DFT results

crystal	symmetry	theory	result
Na₃AsSe₃	P2₁3	r2SCAN+rVV10	nearest neighbours (As–Se) 2.41 Å; nearest neighbours (Na–Se) 2.94 Å
YNb₄S₈	P6₃/mmc	DFT-r2SCAN	nearest neighbours (Nb–S) 2.45 Å; nearest neighbours (Y–S) 2.72 Å
Sc₃Mg₂In₃	Immm	DFT-r2SCAN	nearest neighbours (Mg–In) 3.02 Å; nearest neighbours (Sc–In) 3.08 Å; nearest neighbours (Sc–Sc) 3.13 Å
C₈H₁₀N₂O₃	Cc	r2SCAN+rVV10	nearest neighbours (H–N) 1.03 Å; nearest neighbours (C–H) 1.08 Å; nearest neighbours (C–O) 1.23 Å; nearest neighbours (C–N) 1.29 Å
TiSbTe	Immm	DFT-r2SCAN	nearest neighbours (Sb–Sb) 2.81 Å; nearest neighbours (Ti–Te) 2.83 Å
MnNpCl₅	C2/c	r2SCAN+U	nearest neighbours (Mn–Cl) 2.38 Å; nearest neighbours (Np–Cl) 2.76 Å
Li₄BiScO₆	C2	DFT-r2SCAN	nearest neighbours (Bi–O) 2.10 Å; nearest neighbours (Sc–O) 2.11 Å; nearest neighbours (Li–O) 2.13 Å
Nd₂Tl	P6₃/mmc	DFT-r2SCAN	nearest neighbours (Nd–Tl) 3.21 Å; nearest neighbours (Nd–Nd) 3.47 Å
Sr₃Co₂O₅Cl₂	Imm2	r2SCAN+U	nearest neighbours (Co–O) 1.88 Å; nearest neighbours (Sr–O) 2.53 Å; nearest neighbours (Sr–Cl) 3.01 Å
La₂Ni₆GaSi	C2/m	DFT-r2SCAN	nearest neighbours (Ni–Si) 2.28 Å; nearest neighbours (Ni–Ni) 2.38 Å; nearest neighbours (Ni–Ga) 2.39 Å; nearest neighbours (La–Ni) 2.96 Å
SrAuScSe3	P21/m	DFT-r2SCAN	nearest neighbours (Au–Se) 2.63 Å; nearest neighbours (Sc–Se) 2.73 Å; nearest neighbours (Sr–Se) 3.09 Å
BaSrAuZn	Amm2	DFT-r2SCAN	nearest neighbours (Au–Zn) 2.69 Å; nearest neighbours (Sr–Zn) 3.29 Å; nearest neighbours (Ba–Au) 3.44 Å